First-principles data

transition state at which Si$_{2}$H$_{6}$ silylates Sc(N(CH$_{3}$)$_{2}$)3 in the gas phase, yielding Sc(N(CH$_{3}$)$_{2}$)2(SiH$_{3}$) + SiH$_{3}$N(CH$_{3}$)$_{2}$, step 1 of 2 on the singlet surface by ωB97X-D3(BJ) => scandium–nitrogen distance for the bond that the reaction cleaves 2.10 Å, Mayer bond order for the scandium–nitrogen bond that undergoes cleavage in the reaction 0.57, interatomic distance for the Si–Si bond that undergoes cleavage 2.34 Å, MBO(Si–Si), bond broken by the reaction 0.89, d(Sc–Si) for the bond formed by the reaction 2.90 Å, scandium-silicon bond order from Mayer analysis for the bond that the reaction forms 0.23